NiAl(110) surface carrying 4.3 adsorbed iodine atoms per nm², with no adsorbates beforehand, lateral cell area of 0.92 nm² | r2SCAN+rVV10 (remark: from a provisional projection) | mean I-Ni ICOHP (added I bonded to 1 Al and 2 Ni): -0.98 eV | mean I-Ni bond order ICOBI (added I bonded to 1 Al and 2 Ni): 0.19 | mean I-Al ICOHP (added I bonded to 1 Al and 2 Ni): -2.62 eV | mean I-Al bond order ICOBI (added I bonded to 1 Al and 2 Ni): 0.43